First-principles data

Calculations on Si–Ge bond scission in aqueous Si(OH)3-GeH3, a molecular model of SiGe, by H2O with the aid of NH3 (3 extra explicit H2O, [etchant] = 1 M, associative alternative to the lowest pathway found) with ωB97M-V/C-PCM//B3LYP-D4 (remark: this method missed its lab check; ωB97M-V's barriers for Ge and SiGe are far above those from measured etch rates) yield a Gibbs energy of activation at 25 °C taken as the largest increase from the reactants or any preceding minimum of 66.8 kJ mol⁻¹.